thermal Ni(CH2CHCH2)Cp/O2/NH3 ALD of Ni on Ni(111) (doses: 10 Pa for 2 s then 100 Pa for 10 s then 100 Pa for 10 s, with 5 s purges) was studied in a mean-field microkinetic model on RPBE//rev-vdW-DF2 (worse than guessing on published processes) (remark: this model missed its lab check; the model has no sink for the precursor's carbon, so any that stays limits growth; saturation is unsure, as dense layers rebuild the surface; no growth of Ni, with solid NiO favoured; that may be false, as this functional puts deposition too far uphill), where its net growth per cycle (GPC) of Ni at 100 °C equals 0.00 atoms/nm² and its net growth per cycle (GPC) of Ni at 200 °C equals 0.00 atoms/nm².
Within a mean-field microkinetic model on RPBE//rev-vdW-DF2 (worse than guessing on published processes), thermal ALD of NiSi on Ni/Si-terminated NiSi(010) (axes b < a < c) from NiCl2, then SiH3CH3 (doses: 10 Pa for 2 s then 100 Pa for 10 s, with 5 s purges) (remark: this model missed its lab check; growth may be false or begin too cold, as the functionals may put it too far downhill; growth from the precursor alone may be false; some by-products' volatility is assumed; saturation is unsure, as dense layers rebuild the surface; self-limited growth, off the film's composition, with solid C favoured; the amount may depend on the film's assumed reach) is found to have a net growth per cycle (GPC) of Ni at 200 °C of 6.6 atoms/nm², a net growth per cycle (GPC) of Si at 200 °C of 3.3 atoms/nm², a net growth per cycle (GPC) of Ni at 400 °C of 20 atoms/nm² and a net growth per cycle (GPC) of Si at 400 °C of 39 atoms/nm².